Calculated properties

SrLaScO4 [Cmc21]; r2SCAN+SOC; valence spin splitting 0.00 meV; conduction spin splitting 0.00 meV
RbLi2Ga2(BO3)3 [P2/c]; r2SCAN+SOC; valence spin splitting 0.00 meV; valence spin splitting coefficient α 0.00 eV Å; conduction spin splitting 0.00 meV; conduction spin splitting coefficient α 0.00 eV Å
Na2GeOSe2 [Cmc21]; r2SCAN+SOC; valence spin splitting 5 meV; valence spin splitting coefficient α 0.10 eV Å; conduction spin splitting 0.00 meV; conduction spin splitting coefficient α 0.10 eV Å
Na2NbPN4 [I-4]; r2SCAN+SOC; valence spin splitting 34 meV; conduction spin splitting 0.00 meV
K2TlLaF8 [P2/m]; r2SCAN+SOC; valence spin splitting 0.00 meV; valence spin splitting coefficient α 0.00 eV Å; conduction spin splitting 0.00 meV; conduction spin splitting coefficient α 0.00 eV Å
CsNaSeO4 [P63]; r2SCAN+SOC; valence spin splitting 4 meV; conduction spin splitting 0.00 meV
BaTiS3 [Cc]; r2SCAN+SOC; valence spin splitting 0.00 meV; conduction spin splitting 0.00 meV
C4H6O3S2 [P21/c]; r2SCAN+SOC; valence spin splitting 0.00 meV; valence spin splitting coefficient α 0.00 eV Å; conduction spin splitting 0.00 meV; conduction spin splitting coefficient α 0.00 eV Å
LaTiSbO6 [Pna21]; r2SCAN+SOC; valence spin splitting 0.00 meV; conduction spin splitting 8 meV
C6H6NO6PZn [P21/m]; r2SCAN+SOC; valence spin splitting 0.00 meV; valence spin splitting coefficient α 0.00 eV Å; conduction spin splitting 0.00 meV; conduction spin splitting coefficient α 0.00 eV Å
Ba3In(BO3)3 [R-3]; r2SCAN+SOC; valence spin splitting 0.00 meV; valence spin splitting coefficient α 0.00 eV Å; conduction spin splitting 0.00 meV; conduction spin splitting coefficient α 0.00 eV Å
Na3Ag3As2 [R-3m]; r2SCAN+SOC; valence spin splitting 0.00 meV; valence spin splitting coefficient α 0.00 eV Å; conduction spin splitting 0.00 meV; conduction spin splitting coefficient α 0.00 eV Å
K4GeO4 [P21/c]; r2SCAN+SOC; valence spin splitting 0.00 meV; valence spin splitting coefficient α 0.00 eV Å; conduction spin splitting 0.00 meV; conduction spin splitting coefficient α 0.00 eV Å
BaSe2 [Cm]; r2SCAN+SOC; valence spin splitting 0.00 meV; valence spin splitting coefficient α 0.13 eV Å; conduction spin splitting 0.00 meV; conduction spin splitting coefficient α 0.06 eV Å
C15H17O4P [P21]; r2SCAN+SOC; valence spin splitting 0.00 meV; conduction spin splitting 0.00 meV
Fr2P3 [Fmmm]; r2SCAN+SOC; valence spin splitting 0.00 meV; valence spin splitting coefficient α 0.00 eV Å; conduction spin splitting 0.00 meV; conduction spin splitting coefficient α 0.00 eV Å